Task: estimate the r2SCAN+rVV10 result for a substrate-free Hf₀.₅Zr₀.₅O₂ film with a thickness of 4 cation layers, cut parallel to the (101) plane of the polar Pca21 crystal (polar direction c, Hf/Zr/Hf/Zr plane sequence, 1×2 slab cell, O²⁻ addition (positive face) and removal (negative face), 1 of each per 74 Å² cell) (remark: not checked against measurements; it may have no barrier to the lower form; only metastable).
Answer: ECoN in cation layer 1 (numbered from the positive face of the polarization) 5.3, ECoN in cation layer 2 (numbered from the positive face of the polarization) 6.6, ECoN in cation layer 3 (numbered from the positive face of the polarization) 6.4 and ECoN in cation layer 4 (numbered from the positive face of the polarization) 4.9

Q: What does r2SCAN+rVV10 give for a free-standing (111) film of 5 cation layers cut from polar orthorhombic (Pca21) HfO2 (polar axis c, with 1 × (O replaced by N on the positive face and H⁺ added on the negative face) per 45 Å² cell) (remark: not checked against measurements)?
A: The ECoN in cation layer 1 (numbered from the positive face of the polarization) is 5.7, the ECoN in cation layer 2 (numbered from the positive face of the polarization) is 6.8, the ECoN in cation layer 3 (numbered from the positive face of the polarization) is 6.8, the ECoN in cation layer 4 (numbered from the positive face of the polarization) is 6.8 and the ECoN in cation layer 5 (numbered from the positive face of the polarization) is 5.9.

Task: estimate the r2SCAN+rVV10 result for a free-standing (100) film of 5 cation layers cut from monoclinic (P21/c) ZrO2 (bare) (remark: not checked against measurements).
Answer: cation layer 1 effective coordination number (layers numbered from the higher-vacuum-level side) 5.2, cation layer 2 effective coordination number (layers numbered from the higher-vacuum-level side) 6.7, cation layer 3 effective coordination number (layers numbered from the higher-vacuum-level side) 6.8, cation layer 4 effective coordination number (layers numbered from the higher-vacuum-level side) 6.8 and cation layer 5 effective coordination number (layers numbered from the higher-vacuum-level side) 4.7

Q: What does r2SCAN+rVV10 give for a free-standing (001) film of 6 cation layers cut from β (C2/m) Ga2O3 (indexed on a 12.2 × 3.0 × 5.8 Å cell, 2×1 cell, with 1 H2O taken up on each face per 37 Å² cell) (remark: not checked against measurements)?
A: The effective CN in cation plane 1, numbered from the surface inward and averaged over both faces is 4.8, the effective CN in cation plane 2, numbered from the surface inward and averaged over both faces is 4.9 and the effective CN in cation plane 3, numbered from the surface inward and averaged over both faces is 4.9.